Calculated properties

With MS2, we obtain for W4BC (space group Pca21) ((2+2) SL) a D(E) averaged from about 0.4 eV below to about 0.4 eV above E_F of 0.446 states/eV per atom. With DFT-r2SCAN, we obtain for MgIrZn (space group Amm2) a D(E) averaged from about 0.4 eV below to about 0.4 eV above E_F of 0.267 states/eV per atom. Calculations on Ru3P2 (space group P-3m1) with DFT (LDA) yield a D(E) averaged from about 0.4 eV below to about 0.4 eV above E_F of 0.581 states/eV per atom. With vdW-DF2, we obtain for Sr2CoGe (space group R3m) a D(E) averaged from about 0.4 eV below to about 0.4 eV above E_F of 1.052 states/eV per atom. With DFT-PBEsol, we obtain for Nb2Mo2C3 (space group R-3m) ((2+2) SL) a D(E) averaged from about 0.4 eV below to about 0.4 eV above E_F of 0.457 states/eV per atom. Calculations on Ca2SnPbAsP (space group P4mm) ((1+1) SL) with DFT-PBEsol yield a D(E) averaged from about 0.4 eV below to about 0.4 eV above E_F of 0.235 states/eV per atom, a Hill shear modulus of 25.20 GPa, a polycrystalline Young's modulus (Hill) of 63.83 GPa, a C11 of 79.60 GPa, a C12 of 50.07 GPa and a C13 of 17.17 GPa. Calculations on InSn (space group P-6m2) ((3+3) SL) with DFT-PBEsol yield a D(E) averaged from about 0.4 eV below to about 0.4 eV above E_F of 0.541 states/eV per atom. Calculations on NbZnCd2 (space group P4/mmm) with DFT (LDA) yield a D(E) averaged from about 0.4 eV below to about 0.4 eV above E_F of 0.442 states/eV per atom. With DFT-PBEsol, we obtain for ordered TaTeSe1.5S1.5 (space group Pm) ((1+1) SL) a D(E) averaged from about 0.4 eV below to about 0.4 eV above E_F of 0.311 states/eV per atom. Calculations on HfSnPb (space group Amm2) ((1+1) SL) with LAK yield a D(E) averaged from about 0.4 eV below to about 0.4 eV above E_F of 0.368 states/eV per atom. With GAM, we obtain for Ti2CuAl2 (space group I4mm) a D(E) averaged from about 0.4 eV below to about 0.4 eV above E_F of 0.713 states/eV per atom. With DFT-r2SCAN, we obtain for RhSiS (space group P21/c) a D(E) averaged from about 0.4 eV below to about 0.4 eV above E_F of 0.181 states/eV per atom. Calculations on ordered GaSb0.5As0.5 (space group P3m1) ((1+1) SL) with DFT-HSE06 yield a D(E) averaged from about 0.4 eV below to about 0.4 eV above E_F of 0.022 states/eV per atom. With vdW-DF-C09, we obtain for Ru3Ir (space group P63/mmc) a D(E) averaged from about 0.4 eV below to about 0.4 eV above E_F of 0.859 states/eV per atom. With DFT-r2SCAN, we obtain for ordered BaTa0.5Nb0.5O3 (space group Pmma) ((2+2) SL) a D(E) averaged from about 0.4 eV below to about 0.4 eV above E_F of 0.245 states/eV per atom. Calculations on VCrB2 (space group C2/m) ((2+2) SL) with DFT-PBEsol yield a D(E) averaged from about 0.4 eV below to about 0.4 eV above E_F of 0.560 states/eV per atom. Calculations on AgHfZrPd (space group P4mm) with MS-PBEl yield a D(E) averaged from about 0.4 eV below to about 0.4 eV above E_F of 0.519 states/eV per atom. With DFT (LDA), we obtain for Zr2Ta2FeCo (space group P422) (2 + 2 superlattice) a D(E) averaged from about 0.4 eV below to about 0.4 eV above E_F of 1.177 states/eV per atom. Calculations on Mo4AlRuN2 (space group P-6m2) ((1+1) SL) with rMS-RPBEl yield a D(E) averaged from about 0.4 eV below to about 0.4 eV above E_F of 0.664 states/eV per atom. With DFT-r2SCAN, we obtain for LaCuAuGaGe (space group P-4m2) (2 + 2 superlattice) a D(E) averaged from about 0.4 eV below to about 0.4 eV above E_F of 0.380 states/eV per atom. Calculations on Ir3Co (space group I4/mmm) with vdW-DF-cx yield a D(E) averaged from about 0.4 eV below to about 0.4 eV above E_F of 1.216 states/eV per atom, a spin polarization near the Fermi level of -0.89 % and a largest local spin magnetic moment μ_spin of 0.713 Bohr magnetons. Calculations on Zr2PtCo3Si4 (space group P-4m2) with MS0 yield a D(E) averaged from about 0.4 eV below to about 0.4 eV above E_F of 0.412 states/eV per atom. Calculations on AgCuAuI4 (space group I-4) with DFT-r2SCAN yield a D(E) averaged from about 0.4 eV below to about 0.4 eV above E_F of 0.713 states/eV per atom. Calculations on WCo4Pt (space group F-43m) with HISS yield a D(E) averaged from about 0.4 eV below to about 0.4 eV above E_F of 0.479 states/eV per atom, a spin polarization near the Fermi level of -31.95 % and a largest local spin magnetic moment μ_spin of 1.992 Bohr magnetons. Calculations on beta-W-type Nb3In with DFT-PBEsol (remark: doubtful: the average over energy may be far from the value at the Fermi level itself, and can even change the other way) yield a D(E) averaged from about 0.4 eV below to about 0.4 eV above E_F of 1.307 states/eV per atom. Calculations on 3R-niobium(IV) selenide with TASK yield a D(E) averaged from about 0.4 eV below to about 0.4 eV above E_F of 0.686 states/eV per atom. Calculations on ordered SrCuAl0.5Ga0.5N (space group P21/m) ((2+2) SL) with HSE12s yield a D(E) averaged from about 0.4 eV below to about 0.4 eV above E_F of 0.228 states/eV per atom. With TASK, we obtain for PdCuSe4 (space group P2/m) a D(E) averaged from about 0.4 eV below to about 0.4 eV above E_F of 0.404 states/eV per atom. Calculations on PdAu2Se (space group Cmcm) with WC yield a D(E) averaged from about 0.4 eV below to about 0.4 eV above E_F of 0.375 states/eV per atom. Calculations on Ca4CdSnPb (space group R3m) (1 + 1 superlattice) with WC yield a D(E) averaged from about 0.4 eV below to about 0.4 eV above E_F of 0.263 states/eV per atom. With DFT (LDA), we obtain for YSiGe (space group P6/mmm) (1 + 1 superlattice) a D(E) averaged from about 0.4 eV below to about 0.4 eV above E_F of 0.477 states/eV per atom. Calculations on ZrAuGa (space group P63/mmc) with DFT-r2SCAN yield a D(E) averaged from about 0.4 eV below to about 0.4 eV above E_F of 0.623 states/eV per atom, a Hill shear modulus of 58.12 GPa, a polycrystalline Young's modulus (Hill) of 152.6 GPa, a C11 of 261.5 GPa, a C12 of 98.54 GPa and a C13 of 104.2 GPa.